Task: estimate the DFT (r2SCAN) result for a (01-12)-oriented Ti2MoC2N surface (P-3m1).
Answer: work function 3.59 eV

Q: What does DFT (r2SCAN) give for a (1 1 0)-oriented HfZrOs2 surface (Fm-3m)?
A: The work function is 4.43 eV.

Task: estimate the DFT (r2SCAN) result for a (11-20)-oriented MnFeRu2Ga2 surface (P-3m1).
Answer: work function 4.67 eV

Task: estimate the r2SCAN+rVV10 result for a (0 1 0)-oriented ZrNiAl2 surface (Cmcm) (spin-paired calculation).
Answer: work function 3.63 eV

Q: What does DFT (r2SCAN) give for a (10-14)-oriented LiAl3 surface (R-3m)?
A: The work function is 3.89 eV.

Q: What does DFT (r2SCAN) give for a (1 1 1)-oriented G-phase MnAl12 surface?
A: The work function is 4.26 eV.

Task: estimate the DFT (r2SCAN) result for a (0 0 1)-oriented Nb2ReO3 surface (P4/mmm).
Answer: work function 4.72 eV

Q: What does DFT (r2SCAN) give for a (0 0 1)-oriented VB4 surface (Immm)?
A: The work function is 4.07 eV.

Task: estimate the DFT (r2SCAN) result for a (1 0 0)-oriented MnCu3 surface (I4/mmm).
Answer: work function 4.21 eV

Q: What does DFT (r2SCAN) give for a (21-31)-oriented KAu5 surface (P6/mmm)?
A: The work function is 4.15 eV.

Task: estimate the DFT (r2SCAN) result for a (11-28)-oriented YGaAl surface (P63/mmc).
Answer: work function 3.63 eV

Task: estimate the r2SCAN+rVV10 result for a (0 1 3)-oriented Pa3C surface (Immm).
Answer: work function 3.44 eV

Task: estimate the DFT (r2SCAN) result for a (1 0 1)-oriented Sc4TaN5 surface (C2/m).
Answer: work function 2.11 eV

Q: What does DFT (r2SCAN) give for a (2 1 0)-oriented Fe2Pd surface (Fd-3m)?
A: The work function is 4.17 eV.

Q: What does DFT (r2SCAN) give for the (10-10) surface of Ca2Cu9Zn8 (R-3m)?
A: The work function is 3.94 eV.

Q: What does DFT (r2SCAN) give for the (0001) surface of Ca5Sm2Rh (R-3m)?
A: The work function is 2.76 eV.